Computed values

When GaAl3N3P [Amm2] (-1.5% uniaxial strain along [010]) is calculated with DFT-r2SCAN, the longest P bond length in the first coordination shell is 2.211 Å and the mean transverse strain ε_trans is 0.412 %.
We ran DFT-r2SCAN on Ga₂BP₃ [Cmc2₁, No. 36] (+0.75% uniaxial deformation along [010]) and found that its longest P bond length in the first coordination shell is 2.054 Å and its mean transverse strain ε_trans is -0.129 %.
When Mg₂PN₃ [Cmc2₁, No. 36] (-0.5% uniaxial deformation along [001]) is calculated with DFT-r2SCAN, the longest P bond length in the first coordination shell is 1.691 Å and the mean transverse strain ε_trans is 0.132 %.
We ran DFT-r2SCAN on ordered AlP₀.₅As₀.₂₅Sb₀.₂₅ [Amm2, No. 38] (biaxially strained by -1.5% in the (001) plane) and found that its longest P bond length in the first coordination shell is 2.430 Å and its strain perpendicular to the (001) plane is 1.404 %.
We ran DFT-HSE06 on Mg₃RbKGeP₄ [P2, No. 3] (-1.2% uniaxial deformation along [001]) and found that its longest P bond length in the first coordination shell is 2.673 Å and its mean transverse strain ε_trans is 0.305 %.
When Bi₃Zn₄Ba₂P [C222, No. 21] (biaxially strained by +3% in the (001) plane) is calculated with DFT-r2SCAN, the longest P bond length in the first coordination shell is 2.629 Å and the strain perpendicular to the (001) plane is -2.455 %.
We ran DFT-r2SCAN on Be₂PN₃ [Cmc2₁, No. 36] (pressurized to 2.5 GPa) and found that its longest P bond length in the first coordination shell is 1.697 Å and its (V − V_0)/V_0 is -1.053 %.
When Al₃InN₃P [Pm, No. 6] (biaxially strained by -2.25% in the (001) plane) is calculated with DFT-r2SCAN, the longest P bond length in the first coordination shell is 2.310 Å and the strain perpendicular to the (001) plane is 1.644 %.
When ordered Al₀.₇₅Ga₀.₂₅P₀.₅As₀.₅ [Amm2, No. 38] (-1.6% uniaxial deformation along [100]) is calculated with DFT-r2SCAN, the longest P bond length in the first coordination shell is 2.387 Å and the mean transverse strain ε_trans is 0.377 %.
When WP2 [C2/m] (+3% biaxial strain in the (100) plane) is calculated with DFT-r2SCAN, the longest P bond length in the first coordination shell is 2.774 Å and the strain perpendicular to the (100) plane is -1.619 %.
We ran DFT-HSE06 on ordered K₀.₅Na₀.₅Mg₀.₂₅Zn₀.₇₅P [Fmm2, No. 42] (+3% uniaxial deformation along [100]) and found that its longest P bond length in the first coordination shell is 2.600 Å and its mean transverse strain ε_trans is -1.023 %.
When ordered In₀.₂₅Al₀.₇₅P₀.₅As₀.₅ [Amm2, No. 38] (+1.2% uniaxial deformation along [100]) is calculated with DFT-r2SCAN, the longest P bond length in the first coordination shell is 2.539 Å and the mean transverse strain ε_trans is -0.303 %.